{"formula": "stannite Cu2ZnGeSe4", "case": "conduction electrons", "xc": "HSE06 + spin-orbit coupling", "Seebeck coefficient S at room temperature and doping concentration 1e+18 cm⁻³ [uV/K]": -212, "Seebeck coefficient S at room temperature and doping concentration 1e+19 cm⁻³ [uV/K]": -81, "Seebeck coefficient S at room temperature and doping concentration 1e+20 cm⁻³ [uV/K]": -59}
{"formula": "LiAg3Ir2O6", "sg": "C2/m", "case": "at 300 K", "xc": "r2SCAN", "upper cut-off frequency enclosing 50% of the integrated spectral thermal conductivity κ(ω) [cm^-1]": 56, "upper cut-off frequency enclosing 90% of the integrated spectral thermal conductivity κ(ω) [cm^-1]": 161}
{"formula": "Tb3ONSe2", "sg": "No. 12", "xc": "r2SCAN", "phonon free energy at 50 K [meV atom⁻¹]": 41, "phonon free energy at 100 K [meV atom⁻¹]": 37, "phonon free energy at 200 K [meV atom⁻¹]": 20, "phonon free energy at 298 K [meV atom⁻¹]": -8, "phonon free energy at 600 K [meV atom⁻¹]": -132, "phonon free energy at 1000 K [meV atom⁻¹]": -355}
{"formula": "CaN2", "sg": "No. 139", "xc": "r2SCAN", "one-dimensional rms displacement of Ca atoms at 298 K [Å]": 0.095, "one-dimensional rms displacement of N atoms at 298 K [Å]": 0.105}
{"formula": "La2ZrSe5", "sg": "No. 62", "case": "at T = 300 K", "xc": "r2SCAN+rVV10", "frequency below which phonons contribute 50% of κL in 100 nm grains [cm^-1]": 48, "frequency below which phonons contribute 90% of κL in 100 nm grains [cm^-1]": 131}
{"formula": "ordered Zr0.5Ti0.5O2", "sg": "No. 13", "case": "at T = 300 K", "xc": "r2SCAN", "cubic-to-harmonic force ratio in percent at classical thermal displacements": 13, "percentage of the inverse lifetime of heat-carrying phonons due to four-phonon collisions": 5, "percentage of lattice thermal conductivity from wave-like tunnelling": 9}
{"formula": "D019 Mg3Sn", "xc": "r2SCAN", "Mg-projected ⟨ωph⟩ [cm^-1]": 180, "Sn-projected ⟨ωph⟩ [cm^-1]": 84}
{"formula": "RhSi", "sg": "No. 14", "case": "conduction electrons", "xc": "r2SCAN + spin-orbit coupling", "remark": "The undoped crystal's own electrons and holes change the coefficient by 10 μV/K or more up to 10²¹ per cm³ at 300 K, up to 10²¹ at 600 K and up to 10²¹ at 900 K, and the second set's often at heavier doping and lower temperature too. Those values hang on the overlap, and on giving electrons and holes the same relaxation time. HSE06 gives these bands no gap", "Seebeck coefficient S at room temperature and doping concentration 1e+18 cm⁻³ [uV/K]": -4, "Seebeck coefficient S at room temperature and doping concentration 1e+19 cm⁻³ [uV/K]": -4, "Seebeck coefficient S at room temperature and doping concentration 1e+20 cm⁻³ [uV/K]": -7, "Seebeck coefficient S at room temperature and doping concentration 1e+21 cm⁻³ [uV/K]": -35}
{"formula": "Tb2Ni2Al", "sg": "Immm", "xc": "r2SCAN", "remark": "without LO-TO splitting", "highest phonon wavenumber at q = 0 (without LO–TO splitting) [cm^-1]": 300}
{"formula": "Mg2Sn2AsP3", "sg": "No. 5", "xc": "HSE06", "high-frequency dielectric constant ε∞": 8.12, "refractive index": 2.85, "optical birefringence": 0.095, "sub-bandgap reflectance": 0.231, "electronic polarisability [Å³ per formula unit]": 34.1}
{"formula": "CaLaAsTe", "sg": "No. 160", "case": "at T = 300 K", "xc": "r2SCAN+rVV10", "cubic-to-harmonic force ratio in percent at classical thermal displacements": 18, "percentage of the inverse lifetime of heat-carrying phonons due to four-phonon collisions": 8, "percentage of lattice thermal conductivity from wave-like tunnelling": 1}
{"formula": "Ag3P11", "sg": "Cm", "case": "holes", "xc": "HSE06 + spin-orbit coupling", "peak relaxation-time-normalized power factor at room temperature [×10¹⁰ W/(m K² s)]": 2.7, "peak relaxation-time-normalized power factor at 600 K [×10¹⁰ W/(m K² s)]": 7.1, "peak relaxation-time-normalized power factor at 900 K [×10¹⁰ W/(m K² s)]": 13}
{"formula": "eta-Mn3N2", "sg": "I4/mmm", "case": "at 600 K", "xc": "r2SCAN", "upper cut-off frequency enclosing 50% of the integrated spectral thermal conductivity κ(ω) [cm^-1]": 133, "upper cut-off frequency enclosing 90% of the integrated spectral thermal conductivity κ(ω) [cm^-1]": 279}
{"formula": "AgMgGaTe3", "sg": "No. 8", "xc": "r2SCAN+rVV10", "formation energy [eV/atom]": -0.5}
{"formula": "ZrGeSb", "sg": "No. 129", "xc": "r2SCAN", "rms displacement of Zr along c at 298 K [Å]": 0.062, "rms vibrational amplitude of zirconium in a direction perpendicular to c at 298 K [Å]": 0.062, "rms displacement of Ge along c at 298 K [Å]": 0.072, "rms vibrational amplitude of germanium in a direction perpendicular to c at 298 K [Å]": 0.075, "rms displacement of Sb along c at 298 K [Å]": 0.082, "rms vibrational amplitude of antimony in a direction perpendicular to c at 298 K [Å]": 0.068}
{"formula": "CaMg2As2", "sg": "P-3m1", "case": "at 600 K", "xc": "r2SCAN", "lattice contribution to the thermal conductivity parallel to a [W m⁻¹ K⁻¹]": 3.4, "LTC along the b-axis [W m⁻¹ K⁻¹]": 3.4, "LTC along the c-axis [W m⁻¹ K⁻¹]": 2.9}